First-principles data

[transition-state theory on HSE06-D3(BJ)//r²SCAN+rVV10] a-Si3N4 with 4.3 NH2/nm² and 4.3 NH/nm², reaction N-H* + HfCl4 → N-HfCl3* + HCl, A = 1.16 nm², P = 10 Pa (remark: r2SCAN+rVV10 missed its lab check on sticking probabilities; its edge-sharing tetrahedra may be unusually reactive; one patch of a glass that a learned potential made; the slab has a lower form): log10 of net reaction events per site per second at 150 °C, disregarding competing reactions = 1.6, log10 of net reaction events per site per second at 250 °C, disregarding competing reactions = 3.9, log10 of net reaction events per site per second at 350 °C, disregarding competing reactions = 4.1, log10 of net reaction events per site per second at 450 °C, disregarding competing reactions = 4.0
[transition-state theory on r²SCAN+rVV10] clean molybdenum (110) surface, reaction Mo(CO)6 → Mo(CO)5* + CO* at a full inhibitor layer of pivalic acid (bound by tBuCOOH → C5H9O* + O* + ½ H2; 2.6 per nm²), less one molecule per cell,, A = 1.54 nm², P = 10 Pa (remark: not checked against measurements; with estimated vibrations): log10 of net reaction events per site per second at 150 °C, disregarding competing reactions = 4.2, log10 of net reaction events per site per second at 250 °C, disregarding competing reactions = 4.2, log10 of net reaction events per site per second at 350 °C, disregarding competing reactions = 4.1
[transition-state theory on HSE06-D3(BJ)//r²SCAN+rVV10] amorphous SiO2 with 4.1×10¹⁴ OH/cm², reaction [C2F3O2]* + Mo(CO)6 → [C2F3O2]Mo(CO)5* + CO at a full inhibitor layer of CF3COOH (bound by CF3COOH + OH* → C2O2F3* + H2O; 3.4 per nm²), A = 1.45 nm², P = 10 Pa (remark: not checked against measurements; an unconfirmed saddle; one patch of a glass that a learned potential made; the slab has a lower form; with estimated vibrations): log10 of net reaction events per site per second at 150 °C, disregarding competing reactions = -12.0, log10 of net reaction events per site per second at 250 °C, disregarding competing reactions = -9.7, log10 of net reaction events per site per second at 350 °C, disregarding competing reactions = -8.1
[transition-state theory on rev-vdW-DF2//r²SCAN+rVV10] TiN(111) covered by a complete O layer continuing the N sublattice, with H on one third of the O atoms, reaction O-[C5H13O2Si]* + HfCl4 → O-HfCl3* + [C5H13O2Si]Cl at a full inhibitor layer of trimethoxy(propyl)silane (bound by Si(nPr)(OMe)3 + H* → SiC5H13O2* + CH4O; 1.8 per nm²), A = 1.62 nm², P = 10 Pa (remark: not checked against measurements; from a constrained structure, not a true saddle; the final products' energy is unknown; with estimated vibrations): log10 of net reaction events per site per second at 150 °C, disregarding competing reactions = -44.5, log10 of net reaction events per site per second at 250 °C, disregarding competing reactions = -36.3, log10 of net reaction events per site per second at 350 °C, disregarding competing reactions = -30.8